Computed values

When interstitial O at the coincidence interface of tetragonal MoSi2(110) with two sheets of graphene (a single solute atom per 0.71 nm², 4:13 in-plane cell ratio, misoriented by 13.9°, graphene strained 2.1%/1.8%) is calculated with rev-vdW-DF2 (remark: not checked against measurements; an idealized interface, with no sites tried inside the graphene), the segregation energy from an interstitial site in bulk MoSi2 (negative if bound) (most stable site) is -3.95 eV.

When interstitial C at the coincidence interface of tetragonal MoSi2(110) with β-Si3N4(0001) (Γ = 1/0.53 atoms/nm², 3:1 interface supercell, twisted by 29.9°, Si3N4 lattice strained 3.1% and 2.8%) is calculated with RPBE (remark: not checked against measurements; an idealized interface, with no sites tried inside the Si3N4), the segregation energy from an interstitial site in bulk MoSi2 (negative if bound) (most stable site) is -4.41 eV.

When interstitial C at the coincidence interface of tetragonal MoSi2(110) with bcc Ta(110) (most favorable interstitial site, one solute per 1.06 nm² of interface, 3:7 coincidence of surface cells, twist angle 24.7°, in-plane strains of 1.4% and -3.1% in Ta) is calculated with r2SCAN meta-GGA (remark: not checked against measurements; an idealized interface, with no sites tried inside the Ta), the segregation energy from an interstitial site in bulk MoSi2 (negative if bound) is -5.03 eV.

We ran RPBE on interstitial B at the coincidence interface of tetragonal MoSi2(110) with N-terminated TiN(111) (one solute atom per 0.71 nm², matched at 4:9 surface cells, rotated by 0.1°, TiN strained by 0.9% and 0.6%) (remark: not checked against measurements; an idealized interface, with no sites tried inside the TiN) and found that its segregation energy from an interstitial site in bulk MoSi2 (negative if bound) (most stable site) is -2.79 eV.

We ran r2SCAN meta-GGA on O (interstitial) at the MoSi2(110)∥SiC(111) coincidence interface (tetragonal MoSi2, Si-terminated 3C-SiC) (Γ = 1/0.71 atoms/nm², 4:9 interface supercell, twisted by 0.1°, SiC lattice strained -2% and -2.3%) (remark: not checked against measurements; an idealized interface, with no sites tried inside the SiC) and found that its segregation energy from an interstitial site in bulk MoSi2 (negative if bound) (most stable site) is -4.64 eV.